Simulation summary

When a single Ga adatom on Pd(111) is calculated with DFT (PBEsol), the nearest-neighbour distance to Pd at the saddle point for the most facile hop is 2.37 angstrom, the transition-state height above the clean surface's topmost atom, for the lowest-barrier hop is 1.85 angstrom, the q_Bader at the saddle point of the easiest hop is 0.51 e and the adatom spin moment magnitude (Hirshfeld) at the lowest-barrier hopping saddle point is 0.00 μ_B.